Computed values

Task: estimate the r2SCAN result for TiC in Cmmm.
Answer: volumetric mass density 4.675 g cm⁻³, average nearest-neighbor distance ⟨dNN⟩ 2.125 Å, unit-cell edge length a 3.121 Å, lattice constant b 4.722 Å, c 2.886 Å and average of the 12 shortest interatomic distances from the C site 2.574 Å
In experiments on TiC (cubic, Fm-3m), the density is 4.93 g/cm³ (293 K).

Task: estimate the r2SCAN result for Ta4Mo2C3 in P3m1.
Answer: volumetric mass density 13.16 g cm⁻³, average nearest-neighbor distance ⟨dNN⟩ 2.157 Å, unit-cell edge length a 3.098 Å, c 14.45 Å and average of the 3 shortest interatomic distances from the Mo site 2.130 Å

Task: estimate the PBEsol result for ZnCu2Ag in P4/mmm.
Answer: volumetric mass density 9.433 g cm⁻³, average nearest-neighbor distance ⟨dNN⟩ 2.642 Å, unit-cell edge length a 3.788 Å, c 3.685 Å and average of the 12 shortest interatomic distances from the Zn site 2.654 Å

Task: estimate the r2SCAN result for TiRu3 in I4/mmm.
Answer: volumetric mass density 10.38 g cm⁻³, average nearest-neighbor distance ⟨dNN⟩ 2.685 Å, unit-cell edge length a 3.798 Å, c 7.788 Å and average of the 12 shortest interatomic distances from the Ru site 2.708 Å

Q: What does PBEsol give for Mn2In in Cmcm (remark: not the ground state)?
A: The volumetric mass density is 8.237 g cm⁻³, the average nearest-neighbor distance ⟨dNN⟩ is 2.646 Å, the unit-cell edge length a is 2.921 Å, the lattice constant b is 13.67 Å, the c is 4.535 Å and the average of the 12 shortest interatomic distances from the Mn site is 2.785 Å.

Q: What does r2SCAN give for SrCaNb2O6 in I-42m?
A: The volumetric mass density is 5.329 g cm⁻³, the average nearest-neighbor distance ⟨dNN⟩ is 2.134 Å, the unit-cell edge length a is 5.618 Å, the c is 8.087 Å and the average of the 6 shortest interatomic distances from the Nb site is 2.024 Å.

Task: estimate the PBEsol result for CaRhCoSnSi in Imm2.
Answer: volumetric mass density 6.508 g cm⁻³, average nearest-neighbor distance ⟨dNN⟩ 2.511 Å, unit-cell edge length a 4.065 Å, lattice constant b 4.074 Å, c 10.75 Å and average of the 22 shortest interatomic distances from the Ca site 3.491 Å

Task: estimate the r2SCAN result for HfAuGeSi in P4/nmm.
Answer: volumetric mass density 11.43 g cm⁻³, average nearest-neighbor distance ⟨dNN⟩ 2.722 Å, unit-cell edge length a 3.864 Å, c 9.265 Å and average of the 12 shortest interatomic distances from the Au site 2.857 Å

Task: estimate the rev-vdW-DF2 result for Mo2STe3 in P3m1 (ordering with P3m1 symmetry, 18% of pairs unlike).
Answer: volumetric mass density 7.189 g cm⁻³, average nearest-neighbor distance ⟨dNN⟩ 2.631 Å, unit-cell edge length a 3.444 Å and c 27.29 Å

Q: What does r2SCAN give for WN in P63mc?
A: The volumetric mass density is 13.97 g cm⁻³, the average nearest-neighbor distance ⟨dNN⟩ is 1.999 Å, the unit-cell edge length a is 2.903 Å, the c is 6.445 Å and the minimum nearest-neighbour distance for W is 1.999 Å.
Experiment gives WN (hexagonal, P-6m2) a density of 15940 kg/m³.

Q: What does HSE06 give for beta-quartz GeO2?
A: The volumetric mass density is 3.527 g cm⁻³, the average nearest-neighbor distance ⟨dNN⟩ is 1.727 Å, the unit-cell edge length a is 5.382 Å, the c is 5.891 Å and the average of the 4 shortest interatomic distances from the Ge site is 1.727 Å.
In the lab, GeO2 (amorphous) shows a density of 3.63 g/cm³ (290 K).

Q: What does r2SCAN give for FeMnPt4Ni4 in P4mm (remark: not the ground state)?
A: The volumetric mass density is 14.25 g cm⁻³, the average nearest-neighbor distance ⟨dNN⟩ is 2.577 Å, the unit-cell edge length a is 2.747 Å, the c is 17.39 Å and the average of the 12 shortest interatomic distances from the Mn site is 2.725 Å.

Q: What does PBEsol give for Sr8Ir4CoCu3 in R3m?
A: The volumetric mass density is 5.977 g cm⁻³, the average nearest-neighbor distance ⟨dNN⟩ is 2.743 Å, the unit-cell edge length a is 8.412 Å, the c is 23.39 Å and the average of the 3 shortest interatomic distances from the Cu site is 2.457 Å.

Q: What does r2SCAN give for Zr4ZnCdC2 in P-6m2?
A: The volumetric mass density is 6.630 g cm⁻³, the average nearest-neighbor distance ⟨dNN⟩ is 2.499 Å, the unit-cell edge length a is 3.324 Å, the c is 14.84 Å and the average of the 12 shortest interatomic distances from the Zn site is 3.166 Å.

Q: What does r²SCAN+D3(BJ) give for TeCl in P-1?
A: The volumetric mass density is 4.590 g cm⁻³, the average nearest-neighbor distance ⟨dNN⟩ is 2.617 Å, the unit-cell edge length a is 4.053 Å, the lattice constant b is 7.125 Å, the c is 8.769 Å and the d_avg (Cl site to first-shell neighbours) is 2.686 Å.

Task: estimate the r²SCAN+D3(BJ) result for ZrTeSe4 in C2/m.
Answer: volumetric mass density 5.528 g cm⁻³, average nearest-neighbor distance ⟨dNN⟩ 2.718 Å, unit-cell edge length a 13.96 Å, lattice constant b 3.854 Å, c 6.814 Å and conventional-cell β 118.8 deg

Q: What does r2SCAN give for PbHgSe2 in P-3m1?
A: The volumetric mass density is 8.733 g cm⁻³, the average nearest-neighbor distance ⟨dNN⟩ is 2.956 Å, the unit-cell edge length a is 4.190 Å, the c is 7.075 Å and the minimum nearest-neighbour distance for Pb is 3.085 Å.

Task: estimate the PBEsol result for RuCoAl2 in P4/mmm.
Answer: volumetric mass density 7.206 g cm⁻³, average nearest-neighbor distance ⟨dNN⟩ 2.521 Å, unit-cell edge length a 4.091 Å, c 2.945 Å and average of the 8 shortest interatomic distances from the Ru site 2.521 Å

Task: estimate the r2SCAN result for MnCo2In3 in P4/mmm.
Answer: volumetric mass density 8.880 g cm⁻³, average nearest-neighbor distance ⟨dNN⟩ 2.726 Å, unit-cell edge length a 3.113 Å, c 9.982 Å and d_avg (In site to first-shell neighbours) 2.865 Å

Q: What does r²SCAN+rVV10 give for Ta4HfSSe9 in R3m?
A: The volumetric mass density is 8.098 g cm⁻³, the average nearest-neighbor distance ⟨dNN⟩ is 2.594 Å, the unit-cell edge length a is 3.477 Å, the c is 96.65 Å and the average of the 6 shortest interatomic distances from the Hf site is 2.638 Å.

Q: What does r2SCAN give for CuHg2GaSe4 in Aem2?
A: The volumetric mass density is 6.944 g cm⁻³, the average nearest-neighbor distance ⟨dNN⟩ is 2.478 Å, the unit-cell edge length a is 8.433 Å, the lattice constant b is 8.339 Å and the c is 11.57 Å.

Q: What does r2SCAN give for Rb2CoF6 in Fm-3m (-3.6% strain applied along the [001] axis)?
A: The volumetric mass density is 3.782 g cm⁻³, the average nearest-neighbor distance ⟨dNN⟩ is 2.101 Å, the shortest Rb nearest-neighbour distance is 2.980 Å, the largest Rb–ligand distance in the first coordination shell is 3.045 Å and the mean transverse strain ε_trans is 1.274 %.

Q: What does r2SCAN give for PdCu2Zn2 in R-3m?
A: The volumetric mass density is 9.306 g cm⁻³, the average nearest-neighbor distance ⟨dNN⟩ is 2.528 Å, the unit-cell edge length a is 4.140 Å, the c is 13.14 Å and the average of the 14 shortest interatomic distances from the Cu site is 2.734 Å.

Task: estimate the r2SCAN result for Ag10Au2In3Sn in Pmmm.
Answer: volumetric mass density 10.83 g cm⁻³, average nearest-neighbor distance ⟨dNN⟩ 2.917 Å, unit-cell edge length a 5.846 Å, lattice constant b 5.865 Å, c 8.654 Å and average of the 12 shortest interatomic distances from the Sn site 2.981 Å